Calculated properties

compound  space group  system  functional  remark  result
MgGeN<sub>2</sub>  Cm, #8  Al<sub>Ge</sub>, at (0.75, 0, 0.27), Wyckoff 2a  r2SCAN with HSE06 band edges  further charges may be stable  number of unpaired electrons (q = 0) 1; number of unpaired electrons (q = -1) 0.00
Tm<sub>3</sub>B<sub>5</sub>O<sub>12</sub>  Pmna, #53  V<sub>B</sub>, 8i site at (0.2, 0.47, 0.15)  r2SCAN with HSE06 band edges  -  number of unpaired electrons (q = +2) 1; number of unpaired electrons (q = +1) 0.00; number of unpaired electrons (q = -1) 2; number of unpaired electrons (q = -2) 1; number of unpaired electrons (q = -3) 0.00
Ba<sub>2</sub>GeAs<sub>2</sub>  P2<sub>1</sub>/c, #14  V<sub>As</sub>, Wyckoff position 4e at (0.24, 0.1, 0.67)  r2SCAN+rVV10 with HSE06 band edges  -  number of unpaired electrons (q = +1) 0.00; number of unpaired electrons (q = 0) 1; number of unpaired electrons (q = -1) 0.00
AlN  -  O<sub>i</sub>  r2SCAN with HSE06 band edges  -  number of unpaired electrons (q = +1) 1; number of unpaired electrons (q = 0) 0.00; number of unpaired electrons (q = -2) 0.00